DFT results

Q: What does r2SCAN+D3(BJ) give for C3H3N7O3 (P-1) (ε_biax = +1.6% in the (100) plane, all other strains zero)?
A: The hole mass (harmonic mean over directions) is 4.361 m_e, the energy relative to the unstrained cell is 0.507 meV/atom and the mean in-plane stress, positive in tension is 0.423 GPa.

Task: estimate the BEEF-vdW result for Ag2CO3 (P21/m) (remark: doubtful).
Answer: hole mass (harmonic mean over directions) 1.269 m_e

Q: What does MGGAC give for lutetium sesquitelluride (R-3m)?
A: The hole mass (harmonic mean over directions) is 0.481 m_e and the median energy of the optical transitions is 4.799 eV.

Task: estimate the GAM result for Ge2H4O2SSe (Pc) (under 1 GPa pressure).
Answer: hole mass (harmonic mean over directions) 1.095 m_e

Task: estimate the r2SCAN+D3(BJ) result for La2Y2O4I3Br (I4mm) (remark: doubtful).
Answer: hole mass (harmonic mean over directions) 0.725 m_e

Task: estimate the r2SCAN result for zinc-blende beryllium monosulfide (F-43m) (+0.75% biaxial strain parallel to (111)).
Answer: hole mass (harmonic mean over directions) 0.495 m_e, energy relative to the unstrained cell 1.116 meV/atom and mean in-plane stress, positive in tension 1.732 GPa

Q: What does r2SCAN give for Rb2CuAuI6 (I4/mmm)?
A: The hole mass (harmonic mean over directions) is 0.332 m_e.

Q: What does r2SCAN+D3(BJ) give for hexachlorobenzene (perchlorobenzene)?
A: The hole mass (harmonic mean over directions) is 3.150 m_e.

Task: estimate the r2SCAN+D3(BJ) result for BiSb3P4Te4 (P1).
Answer: hole mass (harmonic mean over directions) 0.442 m_e, shear modulus (Hill average) 9.66 GPa, Young's modulus (Hill average) 24.35 GPa and Poisson's ratio (Hill average) 0.261

Q: What does LAK give for Ga2S2Te (I4_1md) (+0.5% [100] uniaxial strain)?
A: The hole mass (harmonic mean over directions) is 1.716 m_e.

Task: estimate the AM05 result for KAgC2N2 (R-3m) (-1% [1-100] uniaxial strain) (remark: doubtful).
Answer: hole mass (harmonic mean over directions) 2.857 m_e

Q: What does GLLB-SC give for zinc-blende cadmium(II) selenide (F-43m) (uniaxially strained by +2.25% along [111], zero transverse strain)?
A: The hole mass (harmonic mean over directions) is 0.243 m_e.
Measurements on unstrained CdSe (P63mc) find a hole mass of 0.6 m_e.